Compound & Symmetry & Case & Functional & Remark & Result \\
\hline
FeSeO3F & P21/c & N substituting for O (site 1 of 3), 1 in 24 & r2SCAN+rVV10 & not the ground state & total spin moment per cell 39 μB; highest spin magnetic moment among all atomic sites 4.061 μB \\
chromium tantalum carbide (Cr₂Ta₂C₃) & C2/m & (001) face, 9.7 Å thick film & PET-OMat-S (machine-learned potential) & - & γ_surf 2.0 J m-2 \\
Co₅NiAl₆ intermetallic & P2/m & (100) face, 18.0 Å thick film & hybrid DFT (HSE06) & doubtful: it includes the strain energy of another functional's geometry & γ_surf 2.3 J m-2 \\
Fe₆CoNi intermetallic & R3̄m & - & r2SCAN+rVV10 & - & density of states N(E) averaged over approximately EF ± 0.4 eV 0.460 states/eV per atom; spin polarization near EF -38.50 %; highest spin magnetic moment among all atomic sites 2.978 μB \\
ordered Hg₀.₂₅Zn₀.₇₅Se₀.₂₅Te₀.₇₅ & Amm2 & Al substituting for Zn (next to 1 Se and 3 Te), site fraction 1/12 & DFT (r2SCAN) & - & substitution energy 0.8 eV \\
SrMgPtGa₂ intermetallic & Imm2 & - & HSE03 & - & calculated energy band gap 0.0 eV \\
lanthanum palladium arsenide (La₂PdAs₂) & P6₃/mmc & Pt substituting for Pd, site fraction 1/6 & DFT (r2SCAN) & - & unit-cell edge length a 4.396 angstrom; c 15.19 angstrom; average bond length at the dopant site (3 nearest neighbors) 2.540 angstrom; lattice volume change on a per-atom basis 0.001 % \\
Mg₃BN₃ & P4/mmm & Ni substituting for B, site fraction 1/4 & DFT (r2SCAN) & - & substitution energy 3.2 eV \\
weberite Na₂NiCrF₇ & - & neutral F vacancy (next to 1 Cr), relative to the pure elements, supercell of 44 atoms & DFT (r2SCAN) & not the ground state & formation enthalpy 5.4 eV \\
half-Heusler TiNiSb & - & (110) face, 10.4 Å thick film & v2-sregTM & - & E_vac − EF 4.4 eV \\
Ca2Ga2Al5 & P4/mmm & neutral Al vacancy (12-fold site), 36-atom cell, from the pure elements & SOGGA & - & formation enthalpy 0.7 eV \\
strontium indium oxide (Sr₃InO) & Pm3̄m & - & DFT (r2SCAN) & - & unit-cell edge length a 5.205 angstrom; calculated density 4.635 g cm⁻³; avg. NN distance rNN 2.818 angstrom; In–neighbour distance averaged over the 12 closest atoms 3.681 angstrom \\
Ta₂Zn₃Al₃ intermetallic & Pmmm & - & hybrid DFT (HSE06) & - & density of states N(E) averaged over approximately EF ± 0.4 eV 0.245 states/eV per atom \\
barium magnesium oxide (BaMgO₂) & Pnma & (001) face, 18.0 Å thick film & TM & - & ionization potential 4.8 eV \\
BaPd2P4 & I4/mmm & (100) surface, 10.2 Å film & DFT (r2SCAN) & - & γ_surf 0.6 J m-2 \\
hafnium gold nitride (HfAuN) & I4/mmm & (100) face, 7.7 Å thick film & hybrid DFT (HSE06) & - & calculated energy band gap 0.0 eV \\